[PBEsol] orthorhombic AlIn3P3As (Amm2, no. 38): alloy formation enthalpy from the Amm2 parent compounds In4P3As and Al4P3As = 19.74 meV/atom